- sapphire (aluminum oxide), interstitial Zn, charge state +2, free-carrier scattering neglected, defect concentration 1 × 10²⁰ cm⁻³, directionally averaged: r2SCAN + T-matrix and Boltzmann transport (remark: this method missed its lab check on dopants that give free carriers; the defect's scattering is probably a little low) lattice thermal conductivity κ_L at room temperature for a boundary mean free path of 20 nm 10.4 W/mK, lattice thermal conductivity κ_L at room temperature for a boundary mean free path of 100 nm 16.3 W/mK, lattice thermal conductivity κ_L at room temperature for a boundary mean free path of 1000 nm 24.0 W/mK
- wurtzite AlN [P63mc], Ga on Al's site, neutral, averaged over directions: HSE06 (partly with r2SCAN force constants) + T-matrix and Boltzmann transport (remark: the same calculation in r2SCAN missed its lab check) κ_lat(300 K) at a defect concentration of 1×10¹⁷ cm⁻³ 340 W/mK, lattice thermal conductivity κ_L (300 K, 1e18 defects/cm³) 334 W/mK, phonon thermal conductivity at room temperature and a defect density of 1 × 10¹⁹ cm⁻³ 297 W/mK, κ_ph (T = 300 K, N_def = 1 × 10²⁰ cm⁻³) 184 W/mK, κ_ph (T = 300 K, n_def = 1 × 10²¹ cm⁻³) 71.9 W/mK
- 4H-silicon carbide, Te-on-C substitution, 4H polytype, quasi-cubic C site, charge q = 0, defect density 1 × 10²⁰ cm⁻³, orientation-averaged: PBEsol (partly with r2SCAN force constants) + T-matrix and Boltzmann transport (remark: the same calculation in r2SCAN missed its lab check; from a small supercell, whose images affect the defect strongly) lattice thermal conductivity κ_L at room temperature for a boundary mean free path of 20 nm 23.2 W/mK, lattice thermal conductivity κ_L at room temperature for a boundary mean free path of 100 nm 46.2 W/mK, lattice thermal conductivity κ_L at room temperature for a boundary mean free path of 1000 nm 70.0 W/mK
- C [Fd-3m], F on C's site, neutral, 1 unpaired electron, 1e20 defects/cm³: PBEsol (partly with r2SCAN force constants) + T-matrix and Boltzmann transport (remark: the same calculation in r2SCAN missed its lab check; leaves out scattering by the defect's spin or reorientation; from a small supercell, whose images affect the defect strongly) lattice thermal conductivity at room temperature with defect scattering from the mass difference only 1630 W/mK, κ_L (300 K, defect IFC perturbation only) 660 W/mK
- MgO [Fm-3m], C on O's site, charge -2, no free-carrier scattering, 1e20 defects/cm³: r2SCAN + T-matrix and Boltzmann transport (remark: this method missed its lab check on dopants that give free carriers; the defect's scattering is probably a little low) κ_L (300 K, defect IFC perturbation only) 45.8 W/mK
- monoclinic gallium(III) oxide, Mg-on-Ga substitution, octahedrally coordinated Ga site, q = -1, defect density 1e20 cm⁻³, without phonon-carrier scattering, orientation-averaged: PBEsol (partly with r2SCAN force constants) + T-matrix and Boltzmann transport (remark: the same calculation in r2SCAN missed its lab check on dopants that give free carriers; the defect's scattering is probably a little low) κ_L (300 K, defect IFC perturbation only) 16.6 W/mK
- GaN (gallium nitride), Cr-on-Ga substitution, 1 × 10^20 defects per cm^3, each with charge +1 and 2 unpaired electrons, no scattering by free carriers, mean over crystal directions: HSE06 (partly with r2SCAN force constants) + T-matrix and Boltzmann transport (remark: the same calculation in r2SCAN missed its lab check on dopants that give free carriers; leaves out scattering by the defect's spin or reorientation; the change in the bonds probably reaches beyond the atoms calculated; from a small supercell, whose images affect the defect strongly) lattice thermal conductivity at room temperature with defect scattering from the mass difference only 214 W/mK
- ZnInGaO4 (indium gallium zinc oxide) [R3m], Si-on-Ga substitution, orientationally averaged, ordered configuration, 1×10²⁰ cm⁻³ defects in the +1 charge state, without scattering by free carriers: HSE06 (partly with r2SCAN force constants) + T-matrix and Boltzmann transport (remark: the same calculation in r2SCAN missed its lab check on dopants that give free carriers; the real, disordered material conducts heat much less well) lattice thermal conductivity at room temperature with defect scattering from the mass difference only 24.9 W/mK
- AlAs (aluminum arsenide), Sb-on-Al substitution, neutral defects at 1e20 cm⁻³: PBEsol (partly with r2SCAN force constants) + T-matrix and Boltzmann transport (remark: the same calculation in r2SCAN missed its lab check; from a small supercell, whose images affect the defect strongly) lattice thermal conductivity κ_L at room temperature for a boundary mean free path of 20 nm 5.67 W/mK, lattice thermal conductivity κ_L at room temperature for a boundary mean free path of 100 nm 10.3 W/mK, lattice thermal conductivity κ_L at room temperature for a boundary mean free path of 1000 nm 14.9 W/mK
- Si (silicon), Tl substitutional, charge state -1, free-carrier scattering neglected: r2SCAN + T-matrix and Boltzmann transport (remark: this method missed its lab check on dopants that give free carriers; rough, as it's largely extrapolated to long waves) κ_ph (T = 300 K, n_def = 1 × 10²¹ cm⁻³) 15.9 W/mK
- cubic boron nitride, Hf-on-B substitution, charge state +1, free-carrier scattering neglected: HSE06 (partly with r2SCAN force constants) + T-matrix and Boltzmann transport (remark: the same calculation in r2SCAN missed its lab check on dopants that give free carriers; the defect's scattering is probably a little low; from a small supercell, whose images affect the defect strongly) κ_lat(300 K) at a defect concentration of 1×10¹⁷ cm⁻³ 899 W/mK, lattice thermal conductivity κ_L (300 K, 1e18 defects/cm³) 857 W/mK, phonon thermal conductivity at room temperature and a defect density of 1 × 10¹⁹ cm⁻³ 663 W/mK, κ_ph (T = 300 K, N_def = 1 × 10²⁰ cm⁻³) 267 W/mK, κ_ph (T = 300 K, n_def = 1 × 10²¹ cm⁻³) 54.1 W/mK
- zinc-blende GeSi, Ru-on-Ge substitution, ordered host, 1×10²⁰ defects per cm³ in charge state 0: HSE06 (partly with r2SCAN force constants) + T-matrix and Boltzmann transport (remark: the same calculation in r2SCAN missed its lab check; from a small supercell, whose images affect the defect strongly; the real, disordered material conducts heat much less well) lattice thermal conductivity at room temperature with defect scattering from the mass difference only 106 W/mK, κ_L (300 K, defect IFC perturbation only) 95.4 W/mK